{"compound": "Nb3TaHf3C7", "space_group": "Cm", "system": "V_Hf^0 center (site 3 of 3), periodic cell with 42 atoms", "method": "rev-vdW-DF2", "DOS near EF (about ±0.4 eV) [states/eV per atom]": 0.262}
{"compound": "Ag2Ba", "space_group": "Cmmm", "method": "HSE06", "remark": "doubtful", "DOS near EF (about ±0.4 eV) [states/eV per atom]": 0.343}
{"compound": "NiV3Ta2", "space_group": "R-3m", "system": "Ta_V^0 center, periodic cell with 24 atoms", "method": "PBEsol", "DOS near EF (about ±0.4 eV) [states/eV per atom]": 1.081}
{"compound": "InTi3", "space_group": "Pm-3n", "method": "rev-vdW-DF2", "DOS near EF (about ±0.4 eV) [states/eV per atom]": 1.436}
{"compound": "Ba2In7Al", "space_group": "P-4m2", "method": "MS-PBEl", "DOS near EF (about ±0.4 eV) [states/eV per atom]": 0.296}
{"compound": "SnGa3Ni4Sr2", "space_group": "C222", "system": "Li_Ga center (4-fold site), 1 of 9 replaced", "method": "HSE06", "DOS near EF (about ±0.4 eV) [states/eV per atom]": 0.447}
{"compound": "Ni3Ca2P4", "space_group": "P-4m2", "system": "Ni_P^0 center (5-fold site), periodic cell with 36 atoms", "method": "r2SCAN+rVV10", "DOS near EF (about ±0.4 eV) [states/eV per atom]": 0.521}
{"compound": "RhCo5Al6", "space_group": "P4/mmm", "method": "LDA", "DOS near EF (about ±0.4 eV) [states/eV per atom]": 0.474}